Compound	System	Functional	Remark	Br 3d5/2 BE shift (after adding the work function of the surface without adsorbates, reference: Br attached to Si in SiBr4 vapor) [eV]	Br 3d5/2 BE shift, initial-state part (adsorbate-free surface WF added, reference: Br bonded to Si in gas-phase SiBr4) [eV]	Br 3d5/2 BE shift due to final-state effects, referenced to Br bound to Si in SiBr4 vapor (WF of the adsorbate-free surface added to the BE) [eV]
bare Rh(111) surface	Br atom (bonded to Si, and to Rh of the surface; one of 3 alike) of intact adsorbed SiBr4, areal coverage of 1.01 per square nanometer	r2SCAN ΔSCF on r2SCAN+rVV10 geometries	not checked against measurements; at best metastable, as a reacted form is lower	-1.11	1.63	-2.74